Relaxed structures from a DFT study of the reaction Si3H8* → SiH3SiH2SiH2* + H* on Si-terminated NbSi2(10-12) precovered with 7.8 CH3O per nm²

They can include metastable forms and reference structures, such as a clean host or a free molecule. Learned potentials proposed many of the starting structures, and made any amorphous part.

A slab (C12H36Nb27O12Si60), relaxed in rev-vdW-DF2 with the first 45 atoms held:
147
Lattice="14.3393 0 0 -4.658 10.7008 0 0 0 30" pbc="T T F"
Si 10.837 1.617 6
Si 6.56 2.243 6.037
Si -0.275 5.184 6
Si 9.787 5.81 6.037
Si 2.952 8.751 6
Si -1.325 9.377 6.037
Si 13.782 0.504 6.487
Si 2.67 4.071 6.487
Si 5.897 7.638 6.487
Nb 8.364 0.541 6.881
Si 4.105 1.081 6.863
Nb 11.592 4.108 6.881
Si 7.332 4.648 6.863
Nb 0.479 7.674 6.881
Si 10.559 8.215 6.863
Nb 0.284 2.986 7.313
Nb 3.511 6.553 7.313
Nb 6.738 10.12 7.313
Nb 1.702 0.082 7.744
Nb 4.929 3.648 7.744
Nb 8.156 7.215 7.744
Si 9.119 3.031 7.763
Si -1.993 6.598 7.763
Si 1.234 10.165 7.763
Si 12.238 1.901 8.138
Si 1.126 5.468 8.138
Si 4.353 9.035 8.138
Si 6.803 2.023 8.588
Si 2.526 2.649 8.626
Si 10.03 5.59 8.588
Si 5.753 6.216 8.626
Si -1.082 9.157 8.588
Si 8.981 9.783 8.626
Si 9.748 0.911 9.076
Si -1.364 4.478 9.076
Si 1.863 8.045 9.076
Nb 4.331 0.947 9.47
Si 0.071 1.487 9.451
Nb 7.558 4.514 9.47
Si 3.298 5.054 9.451
Nb 10.785 8.081 9.47
Si 6.525 8.621 9.451
Nb 10.589 3.393 9.901
Nb -0.523 6.96 9.901
Nb 2.704 10.526 9.901
Nb 12.008 0.495 10.301
Si 5.078 3.401 10.283
Nb 0.903 4.069 10.322
Si 8.321 7.013 10.321
Nb 4.131 7.623 10.316
Si -2.792 10.579 10.329
Si 8.221 2.285 10.693
Si 11.45 5.854 10.703
Si 0.33 9.423 10.72
Si 2.713 2.434 11.227
Si 9.204 9.588 11.234
Si 4.921 10.188 11.249
Si 12.811 3.054 11.26
Si 5.956 6.044 11.301
Si 1.71 6.613 11.254
Si 5.716 1.318 11.694
Si 8.943 4.931 11.727
Si -2.205 8.516 11.763
Nb 0.286 1.377 11.995
Nb 3.579 4.953 11.985
Nb 6.769 8.546 11.952
Si 10.389 1.892 12.108
Si -0.687 5.44 12.104
Si 2.522 9.02 12.128
Nb 6.541 3.761 12.318
Nb 9.793 7.364 12.411
Nb 3.366 0.229 12.458
Si 12.045 0.336 12.935
Nb 7.95 0.837 12.868
Nb 11.175 4.388 12.884
Nb 0.082 7.963 12.88
Si 1.012 3.878 12.958
Si 4.229 7.488 12.966
Si 4.185 2.704 13.128
Si 7.431 6.377 13.264
Si -2.258 6.707 13.444
Si -3.646 10.049 13.377
Si 8.785 3.181 13.461
Si 0.963 10.314 13.51
Si 13.397 1.902 14.131
Si 2.279 5.575 14.079
Si 5.598 9.173 14.083
O 9.901 8.759 14.213
O 12.462 3.333 14.549
O -2.314 10.349 14.491
O 4.574 10.529 14.485
O 9.722 4.015 14.644
O 1.326 6.955 14.556
O -1.383 7.573 14.642
O 6.578 0.415 14.734
O 7.215 6.077 14.915
H 6.607 4.076 15.077
H -0.59 4.859 15.177
H 5.299 5.281 15.246
H 10.343 1.381 15.319
H 2.008 1.556 15.279
H 2.654 8.399 15.293
H 5.248 1.878 15.438
C 6.361 5.088 15.468
C 9.391 8.63 15.546
H 8.304 8.787 15.545
C 2.363 0.562 15.592
C 9.569 0.654 15.617
C -1.376 4.204 15.587
O 2.896 5.111 15.572
C 1.793 7.801 15.634
O 6.106 8.76 15.62
O -0.53 1.363 15.671
C 6.052 1.211 15.798
H 3.403 0.64 15.94
H 8.664 1.183 15.93
H 9.594 7.605 15.892
H 0.974 8.477 15.909
C 9.574 4.175 16.047
H 12.129 4.817 15.95
C -1.509 7.654 16.054
H 6.86 1.831 16.213
H 1.637 3.553 16.179
H 4.753 7.262 16.173
H 9.889 9.354 16.207
H 9.637 5.246 16.297
H 9.945 0.039 16.445
H 1.721 0.194 16.407
H -0.955 3.615 16.415
H 8.593 3.795 16.371
H -2.515 7.328 16.361
H -1.362 8.7 16.363
H 12.336 0.131 16.489
H -0.758 7.013 16.544
H 2.088 7.188 16.497
H 5.658 0.55 16.589
H 10.364 3.618 16.576
C 2.152 4.443 16.58
H 6.504 5.078 16.563
C 5.341 8.086 16.607
C 12.891 1.056 16.713
H 12.159 1.867 16.876
H 1.39 5.106 17.035
H 4.645 8.779 17.12
H 2.852 4.125 17.369
H 6.037 7.669 17.352
H 13.465 0.915 17.644
